DFT results

Crystal	Space group	Case	Functional	Remark	Result
monoclinic ZrO2	P21/c	Y on Zr's site next to Y on Zr's site, charge -1, spin 1/2, about C1 symmetry	r²SCAN on HSE06 geometries	this charge is never the stable one	total spin population on the O atoms 1.04 electrons; total spin population on the Y atoms -0.01 electrons; total spin population on the Zr atoms -0.03 electrons
clean Cu<sub>2</sub>O(111) surface	-	recoil ejection of O from the surface, O recoil perpendicular to and away from the surface, site 0.01 Å below the outermost atom, 3 O–Cu surface bonds, cell area 1.24 nm², 0 K	RPBE on r²SCAN geometries	not checked against measurements	energy to remove a neutral O atom to infinity without relaxation 5.89 eV